First-principles data

gaseous SnF(NH2), name: amidofluorotin; B2GP-PLYP-D3(BJ)//ωB97X-D3(BJ) (remark: not checked against measurements); vertical ionisation energy (VIE) 9.82 eV; ionization energy (adiabatic) 9.04 eV; VEA 0.19 eV; adiabatic electron affinity (AEA) 0.51 eV; E(neutral) − E(anion) at the anion's equilibrium geometry 1.04 eV
gaseous NbBr4, name: niobium tetrabromide; r2SCAN-D4//ωB97X-D3(BJ) (remark: not checked against measurements); vertical ionisation energy (VIE) 7.37 eV; ionization energy (adiabatic) 7.29 eV; VEA 2.23 eV; adiabatic electron affinity (AEA) 2.61 eV; E(neutral) − E(anion) at the anion's equilibrium geometry 2.80 eV
gaseous SnOF, name: fluorooxotin; CCSD(T)//ωB97X-D3(BJ) (remark: not checked against measurements); vertical ionisation energy (VIE) 10.67 eV; VEA 2.94 eV; adiabatic electron affinity (AEA) 3.21 eV; E(neutral) − E(anion) at the anion's equilibrium geometry 3.47 eV
gaseous Ir(C5Me5)(cod), name: (1,5-cyclooctadiene)(pentamethylcyclopentadienyl)iridium; ωB97M-V//ωB97X-D3(BJ) (remark: not checked against measurements); vertical ionisation energy (VIE) 6.68 eV; ionization energy (adiabatic) 6.21 eV
gaseous MoCp2(OH)2, name: bis(cyclopentadienyl)dihydroxomolybdenum; r2SCAN-D4//ωB97X-D3(BJ) (remark: not checked against measurements); vertical ionisation energy (VIE) 6.33 eV; ionization energy (adiabatic) 5.98 eV
gaseous Zr(NEt2)2, name: bis(diethylamido)zirconium; r2SCAN-D4//ωB97X-D3(BJ) (remark: not checked against measurements; a ground state's spin is unsure; not a one-electron transition, so may not be a spectrum's first strong band); vertical ionisation energy (VIE) 5.35 eV
gaseous ReMe, name: methylrhenium; r2SCAN-D4//ωB97X-D3(BJ); vertical ionisation energy (VIE) 6.82 eV
gaseous CCl2, name: dichloromethylene; PBE0-D3(BJ)//ωB97X-D3(BJ); vertical ionisation energy (VIE) 9.86 eV; ionization energy (adiabatic) 8.97 eV
gaseous GeH2I2, name: diiodogermane; B2GP-PLYP-D3(BJ)//ωB97X-D3(BJ); vertical ionisation energy (VIE) 9.34 eV
gaseous HfCl2(NH2), name: amidodichlorohafnium; CCSD(T)//ωB97X-D3(BJ) (remark: not checked against measurements); vertical ionisation energy (VIE) 7.29 eV; ionization energy (adiabatic) 7.12 eV; VEA 0.95 eV; adiabatic electron affinity (AEA) 1.09 eV; E(neutral) − E(anion) at the anion's equilibrium geometry 1.29 eV
gaseous SiMe3(CF3), name: trimethyl(trifluoromethyl)silane; ωB97M-V//ωB97X-D3(BJ) (remark: not checked against measurements); vertical ionisation energy (VIE) 11.13 eV; ionization energy (adiabatic) 9.76 eV
gaseous NH2Br, name: bromoamine; ωB97M-V//ωB97X-D3(BJ); vertical ionisation energy (VIE) 9.99 eV
gaseous SiFClI, name: chlorofluoroiodosilyl radical; PBE0-D3(BJ)//ωB97X-D3(BJ) (remark: not checked against measurements); vertical ionisation energy (VIE) 8.99 eV; VEA 1.92 eV; adiabatic electron affinity (AEA) 2.86 eV; E(neutral) − E(anion) at the anion's equilibrium geometry 3.52 eV
gaseous WF5Cl, name: chloropentafluorotungsten; B2GP-PLYP-D3(BJ)//ωB97X-D3(BJ) (remark: not checked against measurements); vertical ionisation energy (VIE) 12.85 eV; ionization energy (adiabatic) 11.60 eV; VEA 2.92 eV; adiabatic electron affinity (AEA) 3.34 eV; E(neutral) − E(anion) at the anion's equilibrium geometry 3.71 eV
gaseous Co(NMe2)2, name: bis(dimethylamido)cobalt; r2SCAN-D4//ωB97X-D3(BJ) (remark: not checked against measurements); vertical ionisation energy (VIE) 6.46 eV; adiabatic electron affinity (AEA) 1.10 eV
gaseous BH3(PH3), name: trihydrido(phosphine)boron; CCSD(T)//ωB97X-D3(BJ) (remark: not checked against measurements); vertical ionisation energy (VIE) 11.26 eV; ionization energy (adiabatic) 9.53 eV
gaseous Ti(allyl)Cl3, name: (allyl)trichlorotitanium; r2SCAN-D4//ωB97X-D3(BJ) (remark: not checked against measurements); vertical ionisation energy (VIE) 8.88 eV; adiabatic IP (cation undergoes rearrangement) 8.92 eV; VEA 1.75 eV; adiabatic electron affinity (AEA) 2.20 eV; E(neutral) − E(anion) at the anion's equilibrium geometry 2.49 eV
gaseous AsFBr, name: bromofluoroarsenic; B2GP-PLYP-D3(BJ)//ωB97X-D3(BJ) (remark: not checked against measurements); vertical ionisation energy (VIE) 8.75 eV; ionization energy (adiabatic) 8.64 eV; VEA 1.27 eV
gaseous Al(CF3), name: (trifluoromethyl)aluminium; B2GP-PLYP-D3(BJ)//ωB97X-D3(BJ); vertical ionisation energy (VIE) 8.97 eV; ionization energy (adiabatic) 8.63 eV
gaseous TiCl2(NMe2), name: dichloro(dimethylamido)titanium; CCSD(T)//ωB97X-D3(BJ) (remark: not checked against measurements; a large triples correction); vertical ionisation energy (VIE) 7.58 eV
gaseous TiCl4(NMe3), name: tetrachloro(trimethylamine)titanium; B2GP-PLYP-D3(BJ)//ωB97X-D3(BJ) (remark: not checked against measurements); vertical ionisation energy (VIE) 10.30 eV; IE_ad (cation made up of loosely associated fragments) 8.18 eV; VEA 1.87 eV; adiabatic electron affinity (AEA) 2.39 eV; E(neutral) − E(anion) at the anion's equilibrium geometry 2.73 eV
gaseous Li(Me-amd), name: (N,N'-dimethylacetamidinato)lithium; r2SCAN-D4//ωB97X-D3(BJ) (remark: not checked against measurements); vertical ionisation energy (VIE) 6.59 eV; ionization energy (adiabatic) 6.35 eV
gaseous SnF4(CO), name: carbonyltetrafluorotin; PBE0-D3(BJ)//ωB97X-D3(BJ) (remark: not checked against measurements); vertical ionisation energy (VIE) 13.79 eV; VEA 1.04 eV; AEA (anion consists of loosely bound fragments) 2.34 eV; negative-ion vertical detachment energy (ion made up of loosely held fragments) 4.09 eV
gaseous Ga(allyl), name: (allyl)gallium; B2GP-PLYP-D3(BJ)//ωB97X-D3(BJ) (remark: not checked against measurements); vertical ionisation energy (VIE) 7.91 eV; ionization energy (adiabatic) 7.26 eV
gaseous N(OH), name: hydroxonitrogen; CCSD(T)//ωB97X-D3(BJ) (remark: not checked against measurements); vertical ionisation energy (VIE) 10.28 eV; ionization energy (adiabatic) 9.76 eV
gaseous Ru(allyl), name: (allyl)ruthenium; r2SCAN-D4//ωB97X-D3(BJ) (remark: not checked against measurements); vertical ionisation energy (VIE) 6.58 eV; ionization energy (adiabatic) 6.52 eV
gaseous FeCpH, name: (cyclopentadienyl)hydridoiron; r2SCAN-D4//ωB97X-D3(BJ) (remark: not checked against measurements); vertical ionisation energy (VIE) 7.82 eV; adiabatic IP (cation undergoes rearrangement) 7.79 eV; VEA 0.79 eV; adiabatic electron affinity (AEA) 0.84 eV; E(neutral) − E(anion) at the anion's equilibrium geometry 0.86 eV
gaseous C2F5CH=CH2, name: 3,3,4,4,4-pentafluoro-1-butene; PBE0-D3(BJ)//ωB97X-D3(BJ); vertical ionisation energy (VIE) 11.15 eV; ionization energy (adiabatic) 10.71 eV
gaseous IrCp(OH2), name: aqua(cyclopentadienyl)iridium; PBE0-D3(BJ)//ωB97X-D3(BJ) (remark: not checked against measurements; a ground state's spin is unsure); vertical ionisation energy (VIE) 5.90 eV; ionization energy (adiabatic) 5.67 eV; VEA 0.35 eV; AEA (anion consists of loosely bound fragments) 0.72 eV
gaseous TiCpCl3, name: trichloro(cyclopentadienyl)titanium; B2GP-PLYP-D3(BJ)//ωB97X-D3(BJ) (remark: not checked against measurements); vertical ionisation energy (VIE) 9.69 eV; ionization energy (adiabatic) 9.31 eV; VEA 1.38 eV; adiabatic electron affinity (AEA) 1.89 eV; E(neutral) − E(anion) at the anion's equilibrium geometry 2.17 eV
gaseous TiF3(NH3), name: amminetrifluorotitanium; ωB97M-V//ωB97X-D3(BJ) (remark: not checked against measurements); vertical ionisation energy (VIE) 7.99 eV; ionization energy (adiabatic) 7.31 eV; VEA 0.01 eV
gaseous TaHCl2, name: dichlorohydridotantalum; ωB97M-V//ωB97X-D3(BJ) (remark: not checked against measurements); vertical ionisation energy (VIE) 8.10 eV; ionization energy (adiabatic) 7.83 eV; VEA 1.00 eV